At the GGA-PBEsol level, the (110) surface of Au3Sn2Bi2 (C2/m) (8.1 Å film) shows a work function of 4.05 eV.

According to r²SCAN+SOC, the (110) facet of CuAuTiHf (P4mm) (4.6 Å film) has a work function of 4.30 eV.

According to GGA-PBEsol, the (100) facet of Ni3BaP2 (C2/m) (13.2 Å film) has a work function of 3.29 eV.

At the mBEEF level, the (110) facet of Al3Ag (P4/nmm) (8.1 Å film) shows a work function of 4.62 eV.

At the GAM level, the (10-10) facet of GaCu2PdSc4 (R-3m) (5.3 Å film) shows a work function of 3.31 eV.

At the rev-vdW-DF2 level, a film with its surfaces parallel to the (0001) planes of Au2PdMg4 (about 15 Å thick (on the ordered crystal's own axes), with Al for the outermost Mg) shows a work function of 4.54 eV.

According to r2SCAN meta-GGA, the (110) facet of Bi4Y5S (I4/m) (13.6 Å film) has a work function of 3.79 eV.

According to vdW-DF-C09, the (10-11) facet of RhIr4 (R-3m) (4.7 Å film) has a work function of 5.12 eV.